DFT results

Crystal & System & Theory & Remark & Result \\
\hline
SiO2(101) (α-cristobalite, single SiOH: 4.9 nm⁻²) & C atom (in C2H7HfO3Zn; bonded to 2 H, C and Zn) of the adsorbed product of the step Hf-O-H* + ZnEt2 → Hf-O-ZnEt* + C2H6 (earlier: HfCl4 binds at O-H and loses Cl as HCl, then H2O replaces the grafted group's Cl with OH, releasing HCl (three times)), at a coverage of 0.61/nm² & r2SCAN ΔSCF on r2SCAN+rVV10 geometries & not checked against measurements; the product may have lower forms & core-level C 1s binding-energy shift (relative to C bonded to 2 H, C and Zn in gaseous ZnEt2) 0.07 eV; initial-state part of the C 1s shift (relative to C bonded to 2 H, C and Zn in gaseous ZnEt2) 0.72 eV; final-state (screening) part of the C 1s shift (relative to C bonded to 2 H, C and Zn in gaseous ZnEt2) -0.65 eV \\
fluorinated monoclinic HfO2(-111), with 18.3 F per nm² & C atom (bonded to H and 2 C; one of 3 alike) of intact adsorbed pyridine, coverage 0.76 per nm² & r2SCAN ΔSCF on r2SCAN+rVV10 geometries & not checked against measurements; the surface is metastable, as it has a lower form; a bond of the surface opens & core-level C 1s binding-energy shift (relative to C bonded to H and 2 C in gaseous pyridine, 1.39 and 1.39 Å from its heavy neighbours) 0.70 eV; initial-state part of the C 1s shift (relative to C bonded to H and 2 C in gaseous pyridine, 1.39 and 1.39 Å from its heavy neighbours) 1.72 eV; final-state (screening) part of the C 1s shift (relative to C bonded to H and 2 C in gaseous pyridine, 1.39 and 1.39 Å from its heavy neighbours) -1.02 eV \\